According to DFT-r2SCAN, monoclinic AgNa3O14Te4 (#12) has a ρ of 5.519 g/cm³, a mean distance to the closest neighbouring atom of 1.975 Å, a length of lattice vector a of 10.41 Å, a b lattice parameter of 10.10 Å, a c lattice constant of 7.232 Å and a lattice parameter β (conventional cell) of 133.9 degrees.

At the DFT-r2SCAN level, As_Te (next to 4 Cd) in monoclinic Cd3PbSe2Te2 (#8) (1 out of 8) shows a substitution energy E_sub of 1.57 eV.

At the DFT-PBEsol level, a (100)-oriented surface of orthorhombic AlFe2LaO6 (#44) (film 8.4 angstroms in thickness) shows a surface energy per unit area of 1.02 J/m².

According to HISS, rhombohedral Al2As5Ga4P (#146) has a calculated maximum bandgap in the neighbourhood of the Fermi energy of 2.037 eV and a calculated HOMO-LUMO energy gap ΔE_HL of 2.037 eV.

At the DFT-PBEsol level, a neutral V-on-Ti antisite in BaTiV2O8 (C2/m) (48-atom cell, from the pure elements) shows a defect formation energy of 2.46 eV.

At the DFT-r2SCAN level, Pb_Au in L12 Au3Cu (1 out of 24) shows a density of states within about 0.4 eV of the Fermi energy of 0.298 states/eV per atom.

At the AM05 level, Cs substituting for Ba in Ba2LaTaO6 (R-3) (25% Cs) shows a net μ_spin per cell of 1 μB and a maximum spin magnetic moment on a single atom of 0.122 μB.

According to DFT-HSE06, Br_O (3-fold site) in beta-boric oxide (#36) (1 out of 18) has a length of lattice vector a of 8.151 Å, a b lattice parameter of 5.027 Å, a c lattice constant of 4.246 Å, an average of the 3 shortest interatomic distances from the doping site of 2.120 Å and a relative change in mean atomic volume of 16.26 %.

According to DFT-HSE06, a (010)-oriented surface of monoclinic BaBiCuSe3 (#11) (film 10.4 angstroms in thickness) has an electron affinity (EA) of 3.09 eV.

According to DFT-HSE06, Ge_Ga (site 4 of 9) in monoclinic Ga9Ir2 (#7) (1 out of 36) (remark: doubtful: it includes the strain energy of another functional's geometry) has a substitution energy E_sub of 0.38 eV.

At the DFT-PBEsol level, tetragonal Mg3Pd2Pt (#123) shows a bulk modulus B_0 of 116 GPa.

According to r2SCAN-L, a (110)-oriented surface of tetragonal ScY2Zn (#99) (film 12.1 angstroms in thickness) (remark: doubtful: it includes the strain energy of another functional's geometry) has a surface energy per unit area of 1.05 J/m².